Computed values

Within DFT-r2SCAN, NbSiC₂ in P3m1, no. 156 is found to have a N(E) within ~0.4 eV of E_F of 0.371 states/eV per atom. A neutral silicon vacancy (V_Si) (5-fold site) in ThRhSi₃ in I4mm, no. 107 (25-atom cell) was studied in r²SCAN+SOC, where its N(E) within ~0.4 eV of E_F equals 0.385 states/eV per atom. a MgPbO₃(112̄0) slab in R3c, no. 161 (10.8 Å film) was studied in DFT (LDA), where its VBM depth below vacuum equals 7.24 eV. Within DFT-r2SCAN, a neutral gallium vacancy (V_Ga) (site 3 of 3) in ordered In₀.₅Ga₀.₃₇₅Al₀.₁₂₅N in Cm, no. 8 (32-atom cell, from the pure elements) is found to have a formation energy E_f of 7.39 eV. Within HSE06@PBE, a GeZrO₄(100) slab in Cmmm, no. 65 (13.2 Å film) is found to have a VBM depth below vacuum of 9.00 eV. an InBP₂(112̄0) slab in P3m1, no. 156 (7.3 Å film) was studied in WC, where its electron affinity (EA) equals 4.32 eV. Within r²SCAN+SOC, Sb substituting for Se in NbMoS2Se2 in P-6m2 (1 in 8) (remark: doubtful: it includes the strain energy of another functional's geometry) is found to have a substitution energy E_sub of 1.70 eV. GeSb₂SeTe₃ in R3m, no. 160 was studied in DFT-HSE06, where its theoretical E_g (direct) equals 0.503 eV. Neutral hydrogen in an interstitial position (Hᵢ) in RbThCuS₃ in Cmcm, no. 63 (36-atom cell) was studied in DFT-PBEsol, where its theoretical width of the largest electronic gap close to E_F equals 1.124 eV and its theoretical ε(lowest unoccupied) − ε(highest occupied) equals 0.467 eV. Experimentally, Ga (Cmce) has a work function of 4.32 eV (polycrystal, photoelectric effect). Within DFT (LDA), a Ga-I(010) slab (7.6 Å film) is found to have a work function of 4.52 eV. A two-dimensional crystal of ordered Sn₀.₅Si₀.₅SSe in Pm, no. 6 (1 layer) was studied in DFT-HSE06 (remark: doubtful), where its VBM depth below vacuum equals 6.20 eV. Within DFT-HSE06, a two-dimensional crystal of WSeS (remark: doubtful) is found to have a VBM depth below vacuum of 5.44 eV. Within GFN1-xTB (tight binding), a boron-for-silicon substitution (B_Si) in Si₃C₅ in P4̄3m, no. 215 (1 in 12) is found to have a theoretical width of the largest electronic gap close to E_F of 1.906 eV and a theoretical ε(lowest unoccupied) − ε(highest occupied) of 0.000 eV. Within DFT-PBE, a PtCo₂Si₆(001) slab in Immm, no. 71 (17.3 Å film) is found to have a work function of 4.86 eV. Within DFT-PBEsol, a neutral O vacancy (site 1 of 4) in Zr3HfO8 in P-4m2 (48-atom cell) is found to have a max. displacement of host atoms of 0.108 Å. Within DFT-PBEsol, an ordered Hf₀.₆Zr₀.₄N(010) slab in Immm, no. 71 (6.8 Å film) is found to have a N(E) within ~0.2 eV of E_F of 0.413 states/eV per atom.